{"formula": "BaPdO3", "sg": "C2/m", "case": "(010) surface, 8.4 Å film", "xc": "HISS", "computed band gap [eV]": 3.4}
{"formula": "Sn₂Si₆C₇Ge", "sg": "Cm", "xc": "rev-vdW-DF2", "density of states within about 0.4 eV of the Fermi level [states/eV per atom]": 0.067}
{"formula": "Tl2SeSO4F2", "sg": "Pm", "xc": "HSE", "volume [Å³ per atom]": 21}
{"formula": "K₂SeSO₈", "sg": "P1", "xc": "GGA-PBEsol", "volume [Å³ per atom]": 17}